Calculated properties

Task: estimate the r2SCAN ΔSCF on r2SCAN+rVV10 geometries result for a surface O atom (bonded to H and 2 Al, and to Co of the adsorbate; donating an H bond to O; 0.1 Å above the adsorbate-free surface's top heavy atom; one of 2 alike) beside the adsorbed product of the step O-H* + CoCp2 → O-Co(C5H5)* + CpH on hydroxylated α-Al2O3(0001) (15.3 bridging OH/nm²) (coverage = 0.73/nm2) (remark: its lab check passed, but had no case like this; the program warned about the relaxation's electronic state; the product may have lower forms).
Answer: core-level O 1s binding energy (from the vacuum level of the adsorbate-free surface, calibrated to one measured line) 535.59 eV, core-level O 1s binding-energy shift (relative to the substrate's own line) 1.35 eV, initial-state part of the O 1s shift (relative to the substrate's own line) 0.88 eV and final-state (screening) part of the O 1s shift (relative to the substrate's own line) 0.47 eV

Task: estimate the PBEsol ΔSCF on r2SCAN+rVV10 geometries result for a surface O atom (bonded to 3 Hf, and to Zr of the adsorbate; 1.2 Å below the adsorbate-free surface's top heavy atom) beside the adsorbed product of the step O-Zr(NMe2)3* + H2O → O-Zr(NMe2)2(OH)* + HNMe2 (earlier: Zr(NMe2)4 binds at O-H and loses NMe2 as HNMe2) on surface-hydroxylated m-HfO2(-111) (2.3 OH_t and 2.3 OH_br per nm²) (coverage = 0.76/nm2) (remark: its lab check passed, but had no case like this; the product may have lower forms).
Answer: core-level O 1s binding energy (from the vacuum level of the adsorbate-free surface, calibrated to one measured line) 535.34 eV and core-level O 1s binding-energy shift (relative to the substrate's own line) -0.01 eV

Q: What does HSE06 ΔSCF on r2SCAN+rVV10 geometries give for a surface O atom (bonded to Si, and to Ga of the adsorbate; 0.3 Å below the adsorbate-free surface's top heavy atom) beside the adsorbed product of the step O-GaMe2* + O3 → O-GaMe(OOOMe)* (earlier: GaMe3 binds at O-H and loses Me as CH4) on hydroxylated α-cristobalite SiO2(101) (single silanols, 4.9 OH/nm²) (coverage = 0.61/nm2) (remark: its lab check passed, but had no case like this; the product may have lower forms)?
A: The core-level O 1s binding energy (from the vacuum level of the adsorbate-free surface, calibrated to one measured line) is 536.60 eV and the core-level O 1s binding-energy shift (relative to the substrate's own line) is -1.35 eV.

Q: What does r2SCAN ΔSCF on r2SCAN+rVV10 geometries give for a surface O atom (bonded to H and Zr, and to Mo of the adsorbate; 0.2 Å above the adsorbate-free surface's top heavy atom) beside intact adsorbed MoOCl4 on hydroxylated monoclinic ZrO2(-111), with 4.5 bridging OH per nm² (coverage 0.75 per nm²) (remark: its lab check passed, but had no case like this; a bond of the surface opens)?
A: The core-level O 1s binding energy (from the vacuum level of the adsorbate-free surface, calibrated to one measured line) is 536.41 eV, the core-level O 1s binding-energy shift (relative to the substrate's own line) is 1.75 eV, the initial-state part of the O 1s shift (relative to the substrate's own line) is 1.24 eV and the final-state (screening) part of the O 1s shift (relative to the substrate's own line) is 0.51 eV.